{"formula": "4H-polytype SiC(0001) with every topmost Si atom bearing one OH", "case": "ordered monolayer of the aminosilane C10H12F5NSi (O-H* + R-SiMe2(NMe2) → O-SiMe2R* + HNMe2, R = pentafluorophenyl), 3.05 molecules per square nanometre, with 2 in the computational cell", "xc": "r²SCAN+rVV10 on rev-vdW-DF2 geometries", "remark": "this kind of calculation missed its lab check; on the hexagonally stacked one of this polytype's two terraces; such changes were mostly too negative; the uncoated slab has two close forms, which differ in work function", "work function shift relative to the uncoated surface, from the vacuum potential step in the absence of band bending [eV]": 1.02}
{"formula": "bare Co(0001) surface", "case": "ordered monolayer of the alkyne C12H5F17 (R-C≡CH → RCC* + ½ H2, R = 1H,1H,2H,2H-perfluorodecyl), 3.81 molecules per square nanometre, with 2 in the computational cell", "xc": "optB88-vdW on rev-vdW-DF2 geometries", "remark": "this kind of calculation missed its lab check; such changes were mostly too negative; noisy by about 0.05 eV", "Φ_coated − Φ_uncoated [eV]": 0.82}
{"formula": "uncoated wurtzite-phase ZnO (10-10)", "case": "ordered monolayer of the thiol C6H6S (R-SH → RS* + H*, R = phenyl, H* on a surface anion), 2.39 molecules per square nanometre, with 2 in the computational cell", "xc": "optB88-vdW on rev-vdW-DF2 geometries", "remark": "this kind of calculation missed its lab check; such changes were mostly too negative", "work function shift relative to the uncoated surface, from the vacuum potential step in the absence of band bending [eV]": -0.43}
{"formula": "bare Al(111)", "case": "ordered monolayer of the alcohol C8H18O (R-OH → RO* + ½ H2, R = octyl), 4.15 molecules per nm², 2 per cell", "xc": "optB88-vdW on rev-vdW-DF2 geometries", "remark": "this kind of calculation missed its lab check; such changes were mostly too negative; noisy by about 0.05 eV; a thicker slab binds a little more weakly", "Φ_coated − Φ_uncoated [eV]": -1.48}
{"formula": "bare (110) surface of RuAl", "case": "ordered monolayer of the thiol C2H6S (R-SH → RS* + ½ H2, R = ethyl), 3.99 molecules per square nanometre, with 1 in the computational cell", "xc": "optB88-vdW on rev-vdW-DF2 geometries", "remark": "this kind of calculation missed its lab check; r2SCAN+rVV10's magnetism here may be an artefact; such changes were mostly too negative; noisy by about 0.05 eV", "Φ_coated − Φ_uncoated [eV]": -1.22}
{"formula": "bare Ti(0001)", "case": "ordered monolayer of the carboxylic acid C11H5F17O2 (R-COOH → RCOO* + ½ H2, R = 1H,1H,2H,2H-perfluorodecyl), 3.37 molecules per nm², 1 per cell", "xc": "BEEF-vdW on rev-vdW-DF2 geometries", "remark": "this kind of calculation missed its lab check; r2SCAN+rVV10's magnetism here may be an artefact; such changes were mostly too negative; a carboxylate has bent over, and binds through its carbon too; without spin, though the layer may be magnetic", "Φ_coated − Φ_uncoated [eV]": 0.44}
{"formula": "rutile TiO2, clean (110) surface", "case": "ordered monolayer of the phosphonic acid C7H9O3P (R-PO(OH)2 → RPO3H* + H*, R = benzyl, H* on a surface anion), 5.23 molecules per square nanometre, with 2 in the computational cell", "xc": "r²SCAN+rVV10 on rev-vdW-DF2 geometries", "remark": "this kind of calculation missed its lab check; sensitive to the slab's thickness; such changes were mostly too negative; not every molecule is bonded to the surface; protons moved, so the layer isn't quite the equation's product", "work function shift relative to the uncoated surface, from the vacuum potential step in the absence of band bending [eV]": -1.50}
{"formula": "bare Ni(111)", "case": "ordered monolayer of the thiol C12H26S (R-SH → RS* + ½ H2, R = dodecyl), 4.81 molecules per nm², 1 per cell", "xc": "BEEF-vdW on rev-vdW-DF2 geometries", "remark": "this kind of calculation missed its lab check; such changes were mostly too negative", "Φ_coated − Φ_uncoated [eV]": -1.39}
{"formula": "bare (10-10) surface of GaN", "case": "ordered monolayer of the thiol C11H22S (R-SH → RS* + H*, R = undec-10-enyl, H* on a surface anion), 4.06 molecules per square nanometre, with 2 in the computational cell", "xc": "rev-vdW-DF2", "remark": "this kind of calculation missed its lab check; such changes were mostly too negative", "work function shift relative to the uncoated surface, from the vacuum potential step in the absence of band bending [eV]": -0.64}
{"formula": "bare Ir(111) surface", "case": "ordered monolayer of the carboxylic acid C7H5F9O2 (R-COOH → RCOO* + ½ H2, R = 1H,1H,2H,2H-perfluorohexyl), 3.14 molecules per square nanometre, with 2 in the computational cell", "xc": "r²SCAN+rVV10 on rev-vdW-DF2 geometries", "remark": "this kind of calculation missed its lab check; such changes were mostly too negative", "Φ_coated − Φ_uncoated [eV]": 0.07}
{"formula": "bare hexagonal La2O3(0001)", "case": "ordered monolayer of the alcohol C4H10O (R-OH → RO* + H*, R = butyl, H* on a surface anion), 3.74 molecules per nm², 2 per cell", "xc": "r²SCAN+rVV10 on rev-vdW-DF2 geometries", "remark": "this kind of calculation missed its lab check; such changes were mostly too negative; includes a rearrangement of the surface", "work function shift relative to the uncoated surface, from the vacuum potential step in the absence of band bending [eV]": -1.21}
{"formula": "bare Ta(110) surface", "case": "ordered monolayer of the sulfonic acid C18H38O3S (R-SO3H → RSO3* + ½ H2, R = octadecyl), 3.72 molecules per square nanometre, with 2 in the computational cell", "xc": "optB88-vdW on rev-vdW-DF2 geometries", "remark": "this kind of calculation missed its lab check; such changes were mostly too negative; noisy by about 0.05 eV", "Φ_coated − Φ_uncoated [eV]": -2.71}
{"formula": "bare Rh(111)", "case": "ordered monolayer of the phosphonic acid C6H7O3P (R-PO(OH)2 → RPO3* + H2, R = phenyl), 4.02 molecules per nm², 2 per cell", "xc": "BEEF-vdW on rev-vdW-DF2 geometries", "remark": "this kind of calculation missed its lab check; such changes were mostly too negative", "Φ_coated − Φ_uncoated [eV]": -0.99}
{"formula": "bare (110) surface of RuO2", "case": "ordered monolayer of the phosphonic acid C12H27O3P (R-PO(OH)2 → RPO3H* + H*, R = dodecyl, H* on a surface anion), 2.55 molecules per square nanometre, with 1 in the computational cell", "xc": "BEEF-vdW on rev-vdW-DF2 geometries", "remark": "this kind of calculation missed its lab check; r2SCAN+rVV10's magnetism here may be an artefact; such changes were mostly too negative; without spin, though the layer may be magnetic", "Φ_coated − Φ_uncoated [eV]": -0.88}
{"formula": "H-passivated Ge(111) surface with one H per top-layer Ge", "case": "ordered monolayer of the alkene C14H28 (Ge-H* + R-CH=CH2 → Ge-CH2CH2R*, R = dodecyl), 4.81 molecules per square nanometre, with 2 in the computational cell", "xc": "optB88-vdW on rev-vdW-DF2 geometries", "remark": "this kind of calculation missed its lab check; such changes were mostly too negative", "work function shift relative to the uncoated surface, from the vacuum potential step in the absence of band bending [eV]": -0.90}
{"formula": "bare Ru(0001) surface", "case": "ordered monolayer of the alcohol C10H5F17O (R-OH → RO* + ½ H2, R = 1H,1H,2H,2H-perfluorodecyl), 2.65 molecules per square nanometre, with 1 in the computational cell", "xc": "BEEF-vdW on rev-vdW-DF2 geometries", "remark": "this kind of calculation missed its lab check; such changes were mostly too negative", "Φ_coated − Φ_uncoated [eV]": -0.59}
{"formula": "unmodified WO3(001) in the monoclinic phase", "case": "ordered monolayer of the phosphonic acid C7H9O3P (R-PO(OH)2 → RPO3H* + H*, R = benzyl, H* on a surface anion), 1.84 molecules per square nanometre, with 1 in the computational cell", "xc": "optB88-vdW on rev-vdW-DF2 geometries", "remark": "this kind of calculation missed its lab check; such changes were mostly too negative; protons moved, so the layer isn't quite the equation's product", "work function shift relative to the uncoated surface, from the vacuum potential step in the absence of band bending [eV]": -1.34}
{"formula": "unmodified ZrO2(001) in the monoclinic phase", "case": "ordered monolayer of the phosphonic acid C10H6F17O3P (R-PO(OH)2 → RPO3H* + H*, R = 1H,1H,2H,2H-perfluorodecyl, H* on a surface anion), 2.48 molecules per square nanometre, with 2 in the computational cell", "xc": "optB88-vdW on rev-vdW-DF2 geometries", "remark": "this kind of calculation missed its lab check; such changes were mostly too negative; the surface may rebuild to a lower form; protons moved, so the layer isn't quite the equation's product; includes a rearrangement of the surface", "work function shift relative to the uncoated surface, from the vacuum potential step in the absence of band bending [eV]": -0.33}
{"formula": "hydroxylated monoclinic-phase HfO2 (-111) bearing 2.3/nm² terminal OH and 2.3/nm² bridging OH", "case": "ordered monolayer of the silanetriol C8H20O3Si (O-H* + R-Si(OH)3 → O-Si(OH)2R* + H2O, R = octyl), 4.58 molecules per square nanometre, with 2 in the computational cell", "xc": "BEEF-vdW on rev-vdW-DF2 geometries", "remark": "this kind of calculation missed its lab check; such changes were mostly too negative; the silanes aren't cross-linked", "work function shift relative to the uncoated surface, from the vacuum potential step in the absence of band bending [eV]": -0.96}
{"formula": "bare Re(0001)", "case": "ordered monolayer of the amine C8H19N (R-NH2 → RNH2*, R = octyl), 5.08 molecules per nm², 1 per cell", "xc": "BEEF-vdW on rev-vdW-DF2 geometries", "remark": "this kind of calculation missed its lab check; such changes were mostly too negative", "Φ_coated − Φ_uncoated [eV]": -3.04}
{"formula": "bare ZrN(100)", "case": "ordered monolayer of the amine C8H19N (R-NH2 → RNH2*, R = octyl), 3.82 molecules per nm², 2 per cell", "xc": "rev-vdW-DF2", "remark": "this kind of calculation missed its lab check; such changes were mostly too negative; its size may be too small, as electrons can leak through the layer", "Φ_coated − Φ_uncoated [eV]": -1.14}
{"formula": "bare Pd(111)", "case": "ordered monolayer of the carboxylic acid C5H10O2 (R-COOH → RCOO* + ½ H2, R = butyl), 3.81 molecules per nm², 1 per cell", "xc": "optB88-vdW on rev-vdW-DF2 geometries", "remark": "this kind of calculation missed its lab check; r2SCAN+rVV10's magnetism here may be an artefact; such changes were mostly too negative; noisy by about 0.05 eV", "Φ_coated − Φ_uncoated [eV]": -0.92}
{"formula": "bare (1-102) surface of α-Al2O3", "case": "ordered monolayer of the amine C8H19N (R-NH2 → RNH2*, R = octyl), 4.11 molecules per square nanometre, with 1 in the computational cell", "xc": "rev-vdW-DF2", "remark": "this kind of calculation missed its lab check; such changes were mostly too negative", "work function shift relative to the uncoated surface, from the vacuum potential step in the absence of band bending [eV]": -2.19}
{"formula": "rutile SnO2, clean (110) surface", "case": "ordered monolayer of the alcohol C18H38O (R-OH → RO* + H*, R = octadecyl, H* on a surface anion), 3.11 molecules per square nanometre, with 2 in the computational cell", "xc": "r²SCAN+rVV10 on rev-vdW-DF2 geometries", "remark": "this kind of calculation missed its lab check; sensitive to the slab's thickness; such changes were mostly too negative", "work function shift relative to the uncoated surface, from the vacuum potential step in the absence of band bending [eV]": -1.23}
{"formula": "bare Ga2O3(010) in its β phase", "case": "ordered monolayer of the sulfonic acid C6H6O3S (R-SO3H → RSO3* + H*, R = phenyl, H* on a surface anion), 4.37 molecules per square nanometre, with 3 in the computational cell", "xc": "optB88-vdW on rev-vdW-DF2 geometries", "remark": "this kind of calculation missed its lab check; such changes were mostly too negative", "work function shift relative to the uncoated surface, from the vacuum potential step in the absence of band bending [eV]": -1.80}
{"formula": "bare (100) surface of TiC", "case": "ordered monolayer of the carboxylic acid C9H18O2 (R-COOH → RCOO* + ½ H2, R = octyl), 3.57 molecules per square nanometre, with 1 in the computational cell", "xc": "BEEF-vdW on rev-vdW-DF2 geometries", "remark": "this kind of calculation missed its lab check; such changes were mostly too negative", "Φ_coated − Φ_uncoated [eV]": -0.27}
{"formula": "bare CoSi2(111), ending in a Si-Co-Si trilayer", "case": "ordered monolayer of the thiol C4H10S (R-SH → RS* + ½ H2, R = butyl), 5.47 molecules per square nanometre, with 2 in the computational cell", "xc": "optB88-vdW on rev-vdW-DF2 geometries", "remark": "this kind of calculation missed its lab check; such changes were mostly too negative; noisy by about 0.05 eV", "Φ_coated − Φ_uncoated [eV]": -2.28}
{"formula": "bare (110) surface of NiAl", "case": "ordered monolayer of the phosphonic acid C11H25O3P (R-PO(OH)2 → RPO3H* + ½ H2, R = undecyl), 4.33 molecules per square nanometre, with 1 in the computational cell", "xc": "r²SCAN+rVV10 on rev-vdW-DF2 geometries", "remark": "this kind of calculation missed its lab check; such changes were mostly too negative", "Φ_coated − Φ_uncoated [eV]": -2.01}
{"formula": "bare W(110)", "case": "ordered monolayer of the carboxylic acid C11H5F17O2 (R-COOH → RCOO* + ½ H2, R = 1H,1H,2H,2H-perfluorodecyl), 2.36 molecules per nm², 1 per cell", "xc": "r²SCAN+rVV10 on rev-vdW-DF2 geometries", "remark": "this kind of calculation missed its lab check; such changes were mostly too negative; a carboxylate has bent over, and binds through its carbon too", "Φ_coated − Φ_uncoated [eV]": -0.20}
{"formula": "Si(111), with one OH on each top Si atom", "case": "ordered monolayer of the aminosilane C10H17NSi (O-H* + R-SiMe2(NMe2) → O-SiMe2R* + HNMe2, R = phenyl), 2.23 molecules per nm², 2 per cell", "xc": "rev-vdW-DF2", "remark": "this kind of calculation missed its lab check; such changes were mostly too negative", "work function shift relative to the uncoated surface, from the vacuum potential step in the absence of band bending [eV]": -0.33}
{"formula": "bare Au(111) surface", "case": "ordered monolayer of the phosphonic acid C6H6F9O3P (R-PO(OH)2 → RPO3H* + ½ H2, R = 1H,1H,2H,2H-perfluorohexyl), 3.43 molecules per square nanometre, with 1 in the computational cell", "xc": "rev-vdW-DF2", "remark": "this kind of calculation missed its lab check; such changes were mostly too negative; without the herringbone reconstruction", "Φ_coated − Φ_uncoated [eV]": 0.77}
{"formula": "silanol-terminated alpha-quartz SiO2(0001) (9.7 OH nm⁻², all geminal)", "case": "ordered monolayer of the silanetriol C6H3F5O3Si (O-H* + R-Si(OH)3 → O-Si(OH)2R* + H2O, R = pentafluorophenyl), 2.44 molecules per square nanometre, with 1 in the computational cell", "xc": "r²SCAN+rVV10 on rev-vdW-DF2 geometries", "remark": "this kind of calculation missed its lab check; such changes were mostly too negative; the silanes aren't cross-linked", "work function shift relative to the uncoated surface, from the vacuum potential step in the absence of band bending [eV]": 0.09}